compound, space group, case, method, result
Fe3C2Ge, P63/mmc, -, DFT (PBEsol), N(E) within ~0.4 eV of EF 0.765 states/eV per atom; spin polarisation near the Fermi level -34.96 %; maximum spin magnetic moment on a single atom 1.319 μ_B
CoNi2B3, C2/m, -, r2SCAN meta-GGA, N(E) within ~0.4 eV of EF 0.340 states/eV per atom; energy difference ΔE with respect to the Amm2 ordered configuration -2.251 meV atom⁻¹
tetragonal La3Mo2N3O4, "I-4m2, no. 119", -, r2SCAN meta-GGA, N(E) within ~0.4 eV of EF 0.254 states/eV per atom
trigonal GeSi3C3Sn, "P3m1, no. 156", -, WC, N(E) within ~0.4 eV of EF 0.153 states/eV per atom
Sb2Pb2O7, Fd-3m, -, AM05, N(E) within ~0.4 eV of EF 0.219 states/eV per atom
MoB4, Immm, -, DFT (PBEsol), N(E) within ~0.4 eV of EF 0.093 states/eV per atom
Co3NiSi8, Cmmm, -, DFT-LDA, N(E) within ~0.4 eV of EF 0.263 states/eV per atom
monoclinic ordered SnS0.25Se1.75, "Pm, no. 6", in the unit cell of W4SSe7, DFT (PBE), N(E) within ~0.4 eV of EF 0.474 states/eV per atom